Calculated properties

formula, theory, "d(Co_ads–Si_surf), shortest [angstrom]", d_min(Co_ads-Co_surf) [angstrom], "d(C_ads–Si_surf), shortest [angstrom]", longest C–C bond in the adsorbed species [angstrom], longest cobalt-carbon bond length in the adsorbate [angstrom]
Co(cyclo[C(CHCH3)CHCHCHCH]) adsorbed on Si-terminated CoSi2(111), rev-vdW-DF2, 2.37, 2.63, 1.97, 1.52, 2.09